Computed values

Crystal; Space group; System; Method; Remark; Result
polar Pca2₁ phase of Hf₀.₅Zr₀.₅O₂ with 3.12 cat.% Be and compensating vacancies on 1.56% of O sites; -; (111) film at 0% biaxial strain, one quasi-random Zr16Hf15BeO63 cell, uniform polarization reversal with oxygen crossing the cation planes, through Pbcm; HSE06 on r2SCAN+rVV10 geometries; not checked against measurements; transition-state energy for polarization switching, relative to the initial polar state 174.1 meV per formula unit
non-crystalline SiC hydrogenated to 42 at.% H (cell formula Si₄₀C₄₄H₆₀); -; reaction Si-H + CH3OH → Si-OCH3 + H2 of one molecule with one Si-H bond, at one 1.48 Å bond picked as typical, with the attacked Si bonded to 1 H and 3 C, and the leaving H to 1 Si; rev-vdW-DF2 on r2SCAN+rVV10 geometries; "barely checked against measurements; the glass is a bond-switching model; probably about 0.2 eV too low, to judge by coupled cluster on molecules"; "transition-state energy relative to the gas-phase molecule and pristine glass 2.45 eV; E_TS − E(lowest state of the molecule beside the bond) 2.37 eV"
reaction SiH3CH3* → SiH2CH3* + H* on Si-terminated tetragonal MoSi2(112) precovered with 3.6 (Cp) per nm²; -; 1.65 nm² cell; optB88-vdW//rev-vdW-DF2; "not checked against measurements; the layer rearranges into a higher form than its reference, and a lower one may exist; the search may have missed a lower arrangement of the layer"; surface reaction energy ΔE, each adsorbate in its own cell 0.17 eV
anatase TiO₂ (I41/amd) doped with Ta on 6.25% of the Ti sites (1.8×10²¹ cm⁻³); -; periodic array of neutral dopants, at the undoped r2SCAN lattice, no spin-orbit coupling; TASK on r2SCAN geometries; not checked against measurements; "valence-band shift ΔE_v relative to the undoped crystal, aligned at the host cores -0.124 eV; valence-band-edge spectral weight after doping 99 %; Ta contribution to the valence band maximum 0.2 %; shift of the conduction band minimum on doping, referenced to the host atomic cores 0.048 eV; Bloch character retained by the conduction band edge 99 %; Ta character at the bottom of the conduction band 3.0 %"
amorphous In-Ga-Zn-O (In:Ga:Zn = 3:2:1); -; "O atom (bonded to 3 In; 3.52 Å from the defect) at interstitial H (charge -1; as H on metal; nearest metals In at 1.8 Å, Zn at 2.1 Å, Ga at 2.7 Å, Zn at 3.1 Å and Ga at 3.5 Å)"; HSE06 on r2SCAN geometries; "such values missed their lab check; a learned potential made the glass; usually not the lowest form at this charge"; C_Q(¹⁷O) 6.50 MHz
interstitial O near the interface of amorphous Al2O3 on amorphous InGaZnO4; -; 0.5 Å into the amorphous InGaZnO4 from interface 2, bonded to 1 O + 1 Zn at charge +2, bonded to 1 Al + 2 In + 1 Zn at charge -2; TASK; "one site in one model; not converged with the cell's size; its depth differs with its charge; the same calculation in HSE06 missed its lab check"; effective U for charge state 0 -0.08 eV
Ni(PF3)4 adsorbed on Ni/Si-terminated NiSi(111) precovered with 7.8 Ni per nm²; -; 1.54 nm² cell; rev-vdW-DF2; "this method missed its lab check on clean surfaces; an adsorbed state may be short-lived"; adsorbate binding energy (negative = attractive) -0.75 eV
TiN(111), with a full layer of O in the places of the next N, and H on one O in three; -; band of the antisymmetric Ti-O stretch of O bonded to three Ti (16 modes per cell), 0.9 nm² cell; rev-vdW-DF2; an idealized termination; average length of the stretching bonds 1.976 angstrom
zinc-blende AlP; F-43m; interstitial H, charge +1; HSE06 (partly with r2SCAN force constants) + T-matrix; "not checked against measurements; the defect's scattering is probably a little low; a charged defect's resonance can depend on the cell's size; rough, as an atom is too loosely held to be harmonic"; ν_res, lowest resonant scattering frequency of phonons, sharp or broad, from phase shifts 2.0 THz
N_O near the a-SiO₂/a-InGaZnO₄ interface; -; 1.3 Å into the amorphous InGaZnO4 from interface 1; r2SCAN; "one site in one model; shallow levels aren't counted; includes a wider rearrangement of the stack; a lower state of another sort isn't counted; its depth differs with its charge"; "preferred charge state for a Fermi level at the valence band top of amorphous InGaZnO₄ 5 e; q(E_F = E_CBM), a-InGaZnO₄ -1 e"
SiF₃-SiH₂SiH₃ + HO₂⁻ reaction in water (Si–Si bond oxidation, silicon cluster model); -; 3 further explicit waters, etchant at 1 mol/L, multistep oxidation; r2SCAN-D4/SMD//B3LYP-D4; "this method missed its lab check; another path, with a much lower barrier, may be taken instead"; "largest free energy barrier at 25 °C measured from the reactants or any preceding minimum 46.2 kJ/mol; log10(k_Eyring/s⁻¹) per bond at 25 °C with 1 mol/L etchant 4.7"
Ru thermal ALD process RuH₂(PF₃)₄/CH₃CH₂I/H₂ on Ru(0001); -; doses: 10 Pa for 2 s then 100 Pa for 10 s then 100 Pa for 10 s, with 5 s purges; a mean-field microkinetic model on optB88-vdW//rev-vdW-DF2 (worse than guessing on published processes); "this model missed its lab check; no growth of Ru; that may be false, as this functional puts deposition too far uphill"; net GPC (Ru, 300 °C) 0.097 atoms/nm²
reaction Rh(cod)(Cp)* → Rh(cod)* + (Cp)* on Rh(211) precovered with 1.1 (Cp) per nm²; -; 1.78 nm² cell, cod: 1,5-cyclooctadiene; harmonic transition-state theory on RPBE//rev-vdW-DF2; "an adsorbate's ring lies on the surface, and has nearly left its metal; may be too fast, as any rise to the separated fragments isn't counted; the reactant is unbound in this method, so this means little"; "log10 of the forward rate constant in s⁻¹ at 200 °C 12.0; log10 of the forward rate constant in s⁻¹ at 300 °C 12.3; log10 of the forward rate constant in s⁻¹ at 400 °C 12.4"
gaseous Y(OMe); -; name: methoxoyttrium; binary-encounter-Bethe (BEB) theory on G0W0 levels//ωB97X-D3(BJ); not checked against measurements; "k_iz (Maxwellian, T_e = 2 eV) 3.9e-15 m³/s; k_iz (Maxwellian, T_e = 3 eV) 1.4e-14 m³/s; k_iz (Maxwellian, T_e = 5 eV) 4.5e-14 m³/s; k_iz (Maxwellian, T_e = 10 eV) 1.3e-13 m³/s"
ZnO; -; complex of Ag replacing Zn and an O vacancy defect (AgZn–VO), net spin 0 μB at charge +1 and 1 μB at charge 0; HSE06 + one-dimensional multiphonon theory; "one charge is never the lowest (negative U); from an extrapolated curve; near or past the s-wave limit, so it only shows fast capture; such values missed their lab check badly, and real capture can be far faster"; "σ_n(T = 300 K) for direct multiphonon capture of an electron at a defect of charge +1 1.8e-12 cm²; σ_n(T = 150 K) for direct multiphonon capture of an electron at a defect of charge +1 3.6e-12 cm²; σ_n(T = 450 K) for direct multiphonon capture of an electron at a defect of charge +1 1.2e-12 cm²; electron capture coefficient C_n at 300 K by direct multiphonon capture, initial charge state +1 4.3e-05 cm³/s; thermal activation energy of σ_n near 300 K, electron capture at q = +1 -0.03 eV"
V_Ga near the interface of Si₃N₄ on polar Al₀.₂₅Ga₀.₇₅N surfaces; -; 3.9 Å into the Al0.25Ga0.75N from interface 2, the N face, (000-1), of Al0.25Ga0.75N against Si3N4, at a site bonded to 4 N; HSE06; "one site in one model; a metastable level; the defect moves or rebonds away from this site; this method missed its lab check"; "ε(+2/+1) − E_VBM, a-Si₃N₄ 0.39 eV; E_C − E_t (+2/+1, a-Si₃N₄) 4.05 eV"
the reaction H2O* + Cl* → HCl* + OH* on Mo(321) precovered with 7.2 Cl per nm²; -; 1.11 nm² cell; harmonic transition-state theory on rev-vdW-DF2; this method missed its lab check on clean surfaces' barriers; "log10 of the forward reaction rate per site in s⁻¹ at unit coverages and 200 °C 4.6; log10 of the forward reaction rate per site in s⁻¹ at unit coverages and 300 °C 6.0; log10 of the forward reaction rate per site in s⁻¹ at unit coverages and 400 °C 6.9; log10 of the reverse rate coefficient in s⁻¹ per surface site at 300 °C, for unit coverages of the reacting species 10.3"
zinc-blende GaP; F-43m; Mg on Ga's site next to interstitial H, charge -1, spin 1/2, about Cs symmetry, nucleus: Mg with 1 H at 2.13 Å and 4 P at 2.44 to 2.49 Å, part of the defect, 3.92 Å from the atom with the most spin; r2SCAN on HSE06 geometries; this charge is never the stable one; "magnesium-25 quadrupole coupling constant eQV_zz/h 6.01 MHz; spin density integrated over the atom's Voronoi cell 0.034 electrons"
[Zr(OH)₄(H₂O)₂](aq) + C₉H₇NO ⇌ [Zr(C₉H₆NO)(OH)₃(H₂O)](aq) + 2 H₂O; -; ligand, in any protonation state: 8-hydroxyquinolinate; PBE0-D3(BJ)/SMD//B3LYP-D4 with 12 explicit outer waters; not checked against measurements, and ωB97M-V/SMD's mean absolute error on binding constants is 2.5 log units; log K value for the reaction at 25 °C 10.1
InP; -; complex of O replacing P and a P-on-In antisite defect (OP–PIn), charge +3, atom: O with 1 P at 1.52 Å, part of the defect; r2SCAN; -; ground-state partial charge on oxygen from Bader analysis -1.45 e
amorphous In-Ga-O with In:Ga = 3:1; -; O atom (bonded to 2 In and 1 Ga at 1.86 to 2.19 Å), defect-free, quenched sample 5; HSE06 on r2SCAN geometries; "such values missed their lab check; a learned potential made the glass"; C_Q(¹⁷O) 4.14 MHz
bare anatase TiO2(101); -; reaction Ti* + 2 In(CH3)3(g) → [2 In in Ti's place, with 2 CH3 adsorbed]* + Ti(CH3)4(g) at a top Ti atom (originally bonded to 5 O), 1.55 nm² cell; RPBE//r2SCAN+rVV10; "not checked against measurements; a state may be metastable"; energy change of the conversion reaction 3.49 eV
amorphous Zn2SiO4; -; reaction Si-O + CH3OH → Si-OCH3 + H-O of one molecule with one Si-O bond, at one 1.65 Å bond picked as typical, with the attacked Si bonded to 4 O, and the leaving O to 1 Si and 2 Zn at angles of 90° and 161° to the bond; r2SCAN+rVV10; "a learned potential made the glass; other bonds change too; includes a lasting rearrangement of the glass"; zero-point energy correction to the pre-reaction complex energy (relative to the free gas and the empty glass) 0.15 eV
magnesium interstitial in amorphous Ta₇₅Si₂₅; -; relaxed from the largest voids, mean over sites; r2SCAN; a learned potential made the glass; "Bader effective charge of Mg at the easiest hop's saddle, positive for electron loss 1.49 e; V_B(Mg) at the TS of the lowest-E_a hop 5.2 Å³; local magnetic moment of Mg at the transition state of the lowest-barrier jump 0 Bohr magnetons; nearest-neighbor distance of Mg at the saddle point of the lowest-barrier hop 2.50 angstrom"
InGaZnO₄; P2/m; complex of N replacing O and Si replacing Ga (NO–SiGa), with its cations ordered, on the O site with 2 Ga + 2 Zn neighbours at a mean 2.03 Å, net spin 0 μB at charge +2 and 1 μB at charge +1, in a metastable form at charge +2; DD-r2SCAN; -; "generalized coordinate change ΔQ, charge states +2/+1 6.07 amu^½ Å; peak atomic displacement for the +2/+1 charge-state pair 0.66 angstrom"
α-cristobalite SiO2(101) with 4.9 single silanols per nm²; -; "band of the O-H stretch of weakly hydrogen-bonded OH bonded to Si (the higher in wavenumber of 2 such; 2 modes per cell) at the reacting site before the step O-H* + Ru(EtCp)(dmpd) → O-Ru(dmpd)* + EtCpH (dmpd = 2,4-dimethylpentadienyl), 1.6 nm² cell"; r2SCAN+rVV10; such values missed their lab check in r2SCAN+rVV10; "intensity-weighted band center in the harmonic approximation 3773 cm-1; vibrational wavenumber in the harmonic approximation with hydrogen exchanged for deuterium 2747 cm-1"
amorphous Ga-Zn-O with Ga:Zn = 1:2; -; O atom (bonded to 1 Ga and 2 Zn at 1.83 to 1.90 Å), defect-free, quenched sample 6; HSE06 on r2SCAN geometries; "such values missed their lab check; a learned potential made the glass"; C_Q(¹⁷O) 4.64 MHz
amorphous GeS2; -; one triplet O2 molecule; transition-state theory on r2SCAN on r2SCAN+rVV10 geometries; "not checked against measurements; a learned potential made the glass; the search can miss sites where the gas takes an electron or reacts; uncertain by an order of magnitude or more; a real film may be far more permeable; in some cells one of the path's saddles is unconfirmed, so the barrier may be too low, or the top is approximate, as no saddle converged"; "log10 of the permeability coefficient in mol/(m·s·Pa) at infinite dilution and 25 °C, median over 5 simulation cells -24.0; log10 of the permeability coefficient in mol/(m·s·Pa) at infinite dilution and 200 °C, median over 5 simulation cells -20.6; log10 of the permeability coefficient in mol/(m·s·Pa) at infinite dilution and 400 °C, median over 5 simulation cells -18.7"
GaN; -; complex of As replacing N and Mn replacing Ga (AsN–MnGa), charge 0, spin 2, about C3v symmetry, nucleus: Ga with 4 N at 1.92 to 1.96 Å, 3.26 Å from the atom with the most spin, mean of 6 alike; r2SCAN on HSE06 geometries; -; "⁶⁹Ga quadrupole coupling constant -8.25 MHz; spin density integrated over the atom's Voronoi cell 0.011 electrons"
amorphous In-Ga-Zn-O (In:Ga:Zn = 2:3:1); -; "In atom (bonded to 5 O; 2.59 Å from the defect) at interstitial H (charge -1; as a hydroxyl; nearest metals In at 2.6 Å, Ga at 2.6 Å, In at 2.7 Å, Ga at 2.8 Å and In at 2.8 Å)"; r2SCAN; "not checked against measurements; a learned potential made the glass; metals trap two of the electrons, and in HSE06 such forms are almost never as stable as charge +1; includes a lasting rearrangement of the glass; without the cell's charged background, about 0.2 eV higher per unit of positive charge; with the core hole its sign may differ"; "initial-state In 1s core-level shift (CLS) from the mean In binding energy in the defect-free film -0.37 eV; initial-state ΔBE(In 1s) vs. the same atom without the defect -0.26 eV"
4H-SiC:S (P63mc, 1.56% of C sites, [S] = 7.6×10²⁰ cm⁻³); -; periodic array of neutral dopants, site beside 4 Si (hexagonal), at the undoped r2SCAN lattice, site symmetry m, no spin-orbit coupling; TASK on r2SCAN geometries; "not checked against measurements; another form is close in energy, and other methods may prefer it"; "energy shift on doping of the lowest component of the split conduction band minimum -1.056 eV; spectral weight of the lowest level formed by splitting of the conduction band edge E_c 13 %; dopant-induced shift of the second-lowest CBM sublevel -0.030 eV; fraction of conduction-band-edge spectral weight in the second lowest of the split levels 78 %"
tetragonal GeO₂; -; Tc replacing Ge (TcGe), charge +1, spin 1, about C2h symmetry, nucleus: O with 1 Tc at 1.91 Å and 2 Ge at 1.91 to 1.95 Å, 1.91 Å from the atom with the most spin, mean of 2 alike; PBEsol on HSE06 geometries; the ground state is unsure; "Fermi contact hyperfine coupling a_iso of ¹⁷O 0.38 MHz; axial component of the ¹⁷O hyperfine tensor, (A∥ − A_iso)/2 2.38 MHz; ¹⁷O quadrupole coupling constant 4.19 MHz; spin density integrated over the atom's Voronoi cell 0.074 electrons"